formula  symmetry  system  functional  remark  result
thermal molybdenum ALD on Mo(110) with (EtC6H5)2Mo pulsed first and O2 second  -  doses: 10 Pa for 2 s then 100 Pa for 10 s, with 5 s purges, PhEt: ethylbenzene  a mean-field microkinetic model on optB88-vdW//rev-vdW-DF2 (worse than guessing on published processes)  this model missed its lab check; the model has no sink for the precursor's carbon, so any that stays limits growth; saturation is unsure, as dense layers rebuild the surface; self-limited growth  net growth per cycle (GPC) of Mo at 400 °C 1.2 atoms/nm²
amorphous In2O3  -  O atom (bonded to 4 In; 3.41 Å from the defect) at interstitial H (charge -1; as a hydroxyl; nearest metals In at 2.6 Å, In at 2.7 Å, In at 2.7 Å, In at 3.2 Å and In at 3.2 Å)  r2SCAN meta-GGA  not checked against measurements; a learned potential made the glass; it may ionize in a larger cell; metals trap two of the electrons, and in HSE06 such forms are almost never as stable as charge +1; includes a lasting rearrangement of the glass; without the cell's charged background, about 0.2 eV higher per unit of positive charge; with the core hole its sign may differ  initial-state O 1s core-level shift (CLS) from the mean O binding energy in the defect-free film -0.10 eV; initial-state O 1s core-level binding energy shift relative to the same atom in the defect-free structure 0.00 eV
atomic H adsorbed on bare Si(111), with adatoms and rest atoms (2×2)  -  coverage 0.65 per nm²  rev-vdW-DF2//r2SCAN+rVV10  the same calculation in r2SCAN+rVV10 missed its lab check; the gap nearly closes, so it's sensitive to the cell and method  adsorption energy (negative if bound) -3.15 eV; E_ads (vs. ½ H2) -0.72 eV
Hf single atom + 2 V_S2 (adjacent columns) in free-standing 1H-WS2 monolayer  -  -  rev-vdW-DF2 on r2SCAN+rVV10 geometries  the same calculation in r2SCAN+rVV10 missed its lab check  maximum binding energy over all sites, relative to the free atom (positive = bound) 6.34 eV; saddle-point energy for passing through, measured from the free-atom limit -2.83 eV; most favourable site energy, adatom on the perfect sheet taken as zero -4.32 eV; energy relative to an adatom on the pristine sheet at the transition state for passing through -0.81 eV
wurtzite AlN alloyed with Ca and Si at 25% and 25% of the cation sites, respectively  -  zero stress, single Al24Ca12Si12N48 SQS, lowest-energy unconstrained switching path found, 48 f.u. reversed  r2SCAN meta-GGA  not checked against measurements; the path passes a structure below both polar states  ferroelectric switching energy barrier 25.2 meV per formula unit
Me-amd transfer from adsorbed Al(N(CH3)2)2(Me-amd) to the Al/Ni-terminated NiAl(110) surface (leaving adsorbed Al(N(CH3)2)2)  -  Me-amd: N,N'-dimethylacetamidinate  harmonic transition-state theory on rev-vdW-DF2  this method missed its lab check on barriers; the saddle is mainly another motion than the bond's breaking  log10 of the forward rate constant in s⁻¹ at 200 °C 8.4; log10 of the forward rate constant in s⁻¹ at 300 °C 9.4; log10 of the forward rate constant in s⁻¹ at 400 °C 10.1; log10 k_b (s⁻¹ per site, unit coverages) at 300 °C 7.6; log10 of the reactive sticking coefficient at 300 °C 0.0
2H-tungsten(IV) selenide  -  F_{i}  r2SCAN+rVV10  -  Q_Bader(F), q = -1 -0.76 e
tantalum heminitride  P-3m1  random substitution of tantalum by tungsten, 18% of Ta sites, equivalent to 12.1 per 100 total lattice sites  GGA-PBEsol  a cell changed shape, which a film might not allow  electronic density of states at the Fermi energy, N(E_F) 0.47 states/(eV atom)
CsCl-type YRh  -  -  r2SCAN + Boltzmann transport with electron-phonon scattering  this method missed its lab check; may not be converged  phonon-limited electrical resistivity at 295 K 5.54 micro-ohm cm; electron mean free path at 295 K, ρλ/ρ_ph 26.5 nm
H-covered Si(001)-2×1  -  reaction GaCH3(g) + H* → GaH(CH3)* (insertion in a surface bond) at a surface Ge atom next to Si, 2.36 nm² cell  HSE06-D3(BJ)//r2SCAN+rVV10  not checked against measurements  E_act (adsorbed reactants → TS) 1.02 eV; E_TS relative to the separated reactants 0.21 eV; activation energy of the backward reaction 1.67 eV
amorphous WO3 with 4.1 OH per nm² (a model of tungsten's native oxide) versus amorphous SiO2 with 4.1 OH per nm²  -  initial uptake of (benzene)(1,3-cyclohexadiene)ruthenium with no inhibitor, precursor at 10 Pa  transition-state theory on rev-vdW-DF2//r2SCAN+rVV10 (no better than guessing on published processes)  this method missed its lab check on sticking probabilities; first steps on ideal surfaces, not a film's selectivity; one patch of a glass that a learned potential made; the limits are for a further step that takes 1 s or no time; the slab has a lower form; this approach missed its lab check on selectivity; uptake on SiO2 may be too low; uptake on oxidised W may be too low  lower limit of log10 of the uptake rate on oxidised W over that on SiO2 at 150 °C -7.2; lower limit of log10 of the uptake rate on oxidised W over that on SiO2 at 250 °C -8.5; lower limit of log10 of the uptake rate on oxidised W over that on SiO2 at 350 °C -9.0; upper limit of log10 of the uptake rate on oxidised W over that on SiO2 at 150 °C 6.0; upper limit of log10 of the uptake rate on oxidised W over that on SiO2 at 250 °C 7.9; upper limit of log10 of the uptake rate on oxidised W over that on SiO2 at 350 °C 9.0
the 180° domain wall on (100) in polar orthorhombic (Pca21) HfO2  -  with the tetragonal pattern reversed and the polar layers in register, at -1% biaxial strain across the polar axis  LDA on r2SCAN+rVV10 geometries  not checked against measurements  domain wall formation energy per unit area 220.8 mJ/m²; barrier for the whole domain wall to move one step, with oxygen crossing the cation plane 49.0 mJ/m²
gaseous V(O)Me  -  name: methyloxovanadium  ωB97M-V//ωB97X-D3(BJ)  not checked against measurements  vertical ionization energy 8.16 eV; adiabatic IE 7.80 eV; vertical electron affinity (VEA) 1.05 eV; EA (adiabatic) 1.17 eV; negative-ion vertical detachment energy 1.26 eV
elemental tantalum  Im-3m  biaxial tension, ε_xx = ε_yy, σ_zz = 0, z ⊥ (100)  GGA-PBEsol  -  mean in-plane Cauchy stress at a biaxial strain of 8% 11.9 GPa; mean in-plane Cauchy stress at a biaxial strain of 10% 16.1 GPa; mean in-plane Cauchy stress at a biaxial strain of 12% 19.9 GPa; mean in-plane Cauchy stress at a biaxial strain of 14% 22.6 GPa; mean in-plane Cauchy stress at a biaxial strain of 15% 22.3 GPa; mean in-plane Cauchy stress at a biaxial strain of 16% 15.4 GPa
lutetium monosilicide  Cmcm  off-center N on the Si site  r2SCAN meta-GGA  -  Ω_rel (supercell size: 192 sites) -1.8 Å3; nearest defect atom–Lu distance 2.11 Å; N defect-atom offset from the site center, Δr 0.93 Å; Bader charge on the N point-defect atom -1.84 e
amorphous In-Ga-Zn oxide (In:Ga:Zn = 1:3:2)  -  O atom (bonded to 2 Ga and 1 Zn; 3.49 Å from the defect) at interstitial H (charge -1; as H on metal; nearest metals Zn at 1.7 Å, Zn at 1.7 Å, Ga at 2.8 Å, Ga at 3.0 Å and Ga at 3.4 Å)  r2SCAN meta-GGA  not checked against measurements; a learned potential made the glass; usually not the lowest form at this charge; without the cell's charged background, about 0.2 eV higher per unit of positive charge; with the core hole its sign may differ  initial-state O 1s core-level shift (CLS) from the mean O binding energy in the defect-free film 0.07 eV; initial-state O 1s core-level binding energy shift relative to the same atom in the defect-free structure 0.07 eV